- Cl3 Li1 Rb2 (space group Cmcm): r²SCAN+rVV10 heat of formation -2.23 eV per atom